GeSi$_2$ (P3m1), (11-20)-oriented surface, 7.8 Å film, hydrogen-capped by HSEsol -> electron affinity 3.3 eV
Pt$_2$NiTe$_3$ (C2/m), (001)-oriented surface, 7.6 Å film by DFT-PBEsol -> mean distance to the nearest neighbour 2.487 Å, distance between the film's outermost nuclei 7.288 Å
SnGeBi$_4$Te$_8$ (Cm) by r2SCAN+D3(BJ) -> theoretical smallest direct gap 0.273 eV
W, (111) slab, about 7 Å thick, with Fe for the outermost W by DFT-PBE -> theoretical band gap 0.0 eV
ScAlO3 (R32) by rSCAN (remark: doubtful: it includes the strain energy of another functional's geometry) -> formation energy -3.6 eV per atom
ordered Sn$_{0.75}$Ge$_{0.25}$O$_2$ (I-42m) by MACE-MPA-0+D3(BJ) (machine-learned potential) -> volume 11 Å³ per atom
SnBiSbTe$_4$ (R3m) by optB88-vdW -> volume 34 Å³ per atom
orthorhombic AgInS$_2$, (010)-oriented surface, 12.3 Å film by HSE06@PBE -> ionization energy 6.6 eV
In2AlSb3 (I-4m2), (100) surface, 4.6 Å film by DFT (LDA) (remark: doubtful: it includes the strain energy of another functional's geometry) -> surface energy 0.5 J/m²
TaW$_2$ (Fmmm), (001)-oriented surface, 13.5 Å film by MACE-MPA-0 (machine-learned potential) -> surface energy 3.4 J/m²
NaZnF3 (Pnma), (001) surface, 10.8 Å film by DFT-PBE -> ionization energy 7.2 eV
HfZrTiN$_3$ (Imm2), (010)-oriented surface, 6.7 Å film by DFT-PBEsol -> surface energy 1.6 J/m²